rev-vdW-DF2 run on atomic F on the Ni/Si-terminated NiSi(010) surface, axes b < a < c, 1.7 F atoms/nm², most stable site finished: z(F) − z(top atoms of clean surface) = 1.56 Å, shortest F–Si distance = 1.64 Å, partial charge on F from Bader analysis = -0.86 e